DFT results

Within PBEsol, a substitutional Sb impurity at the S site in BaLa₂S₄ (I4̄2d) (substitution level 1/16) (remark: doubtful) is found to have a total magnetization of the cell of 0.107 Bohr magnetons and a maximum atom-resolved spin moment of 0.033 Bohr magnetons.
Within r2SCAN+D4, a sheet of BiSbSeTe2 (R-3m) (3 layers) is found to have a computed smallest direct gap of 0.601 eV.
Within HSE06, the (100) surface of MgMnBi2S4Br2 (C2/m) (12.5 Å film) (remark: not the ground state) is found to have a maximum atom-resolved spin moment of 4.528 Bohr magnetons.
A neutral Ca-on-Pt antisite defect in Ca₃Pt₂Ga₉ (C2/m) (supercell size: 28 atoms) was studied in rev-vdW-DF2, where its mean density of states in a window of roughly ±0.4 eV centred on EF equals 0.286 states/eV per atom.
A substitutional Te impurity at the As site in ordered BeSiP₁.₅As₀.₅ (C2) (substitution level 1/6) was studied in r²SCAN, where its a-axis lattice constant equals 11.56 Å, its b-axis lattice constant equals 5.191 Å, its unit cell dimension c equals 5.172 Å, its ⟨d⟩ from the doped site to its 4 NNs equals 2.497 Å and its change in average atomic volume equals 0.918 %.
Within r2SCAN+D3(BJ), ordered Mg₀.₂Cd₀.₈Se (I4̄) is found to have a hole eff. mass (directional harmonic avg.) of 0.315 mₑ.
TaW₂B₄ (Immm) was studied in PBEsol, where its mean density of states in a window of roughly ±0.4 eV centred on EF equals 0.321 states/eV per atom.
Within PBEsol, the (110) surface of ZrTi2Fe3 (P4/mmm) (8.4 Å film) is found to have an avg. NN distance rNN of 2.472 Å, a slab thickness d between the centres of the outermost atoms of 6.873 Å and a minimum atomic pair distance r_min of 2.405 Å.
Within TASK, a substitutional S impurity at the O site (2-fold site) in In₆TeO₁₂ (R3̄) (8.33% S doping) is found to have an onset energy of strong light absorption (abs. coeff. 10/μm) of 3.820 eV, a reflectance at 589 nm of 12.04 %, a refractive index at 589 nm of 2.062, an extinction coefficient κ (λ = 589 nm) of 0.002, a refractive index at 193 nm of 2.175 and an extinction coefficient κ (λ = 193 nm) of 0.560.
CdZn₂SeTe₂ (I4̄m2) was studied in TASK, where its hole eff. mass (directional harmonic avg.) equals 0.292 mₑ.
A substitutional Se impurity at the C site (4-fold site) in Al₈C₃N₄ (R3̄m) (substitution level 1/12) was studied in optB86b-vdW (remark: doubtful: it includes the strain energy of another functional's geometry), where its ΔE_sub equals 1.26 eV.
Within PBEsol, Te substituting for Bi in SrCuBi (P-6m2) (1 in 8) is found to have a mean density of states in a window of roughly ±0.4 eV centred on EF of 0.305 states/eV per atom.